According to DFT-r2SCAN, ReAu3Cu [No. 15] (under biaxial strain of -3% in the (100) plane) (remark: doubtful: the cells may differ in a second way, such as a distortion that only some of them made, so their differences needn't come from the stated change) has a net magnetic moment of 0.44 μB/atom.
According to r²SCAN+rVV10, Sr3Bi2S6 [No. 166] (in the Sr3Bi2Se6 lattice) (remark: doubtful: a control may not isolate what it is meant to, or may not be quite as described) has a computed band gap of 1.63 eV.
At the TASK level, Ba3Pb5O8 [No. 107] shows a hole mass (harmonic mean over directions) of 2.108 m_e.
At the DFT-PBEsol level, GaAl2N3 [No. 38] shows a hole mass (harmonic mean over directions) of 0.486 m_e.
According to HSE06@PBE, HfGeSi2O8 [No. 143] has a computed band gap of 6.43 eV.
According to r²SCAN-L, Au2AlBSe4 [No. 82] (in the Ag2AlBSe4 lattice) has a mean electron effective mass of 0.09 m_e.
At the MACE-MPA-0 (machine-learned potential) level, Ba2IrAl [R3m] (remark: without LO-TO splitting) shows a highest zone-center phonon frequency of 284 cm-1.
According to r²SCAN+rVV10, V2TiS4Se2 [No. 156] has a net magnetic moment of 0.22 μB/atom.
At the PBEsol+SOC level, AgFe2SbTe4 [No. 121] (remark: not the ground state) shows a density of states within about 0.2 eV of the Fermi level of 1.068 states/eV per atom, a largest spin moment on one atom of 2.866 μB and a largest orbital moment on one atom, in size of 0.145 μB.
At the DFT-r2SCAN level, Al3GaBP5 [No. 8] shows a mean electron effective mass of 0.35 m_e.
According to DFT-PBEsol, Y3Ni3Zn2N2 [No. 166] has a formation energy of -0.44 eV/atom.
According to rMS-RPBEl, SbGa4NAs4 [No. 160] has a density of states within about 0.2 eV of the Fermi level of 0.029 states/eV per atom.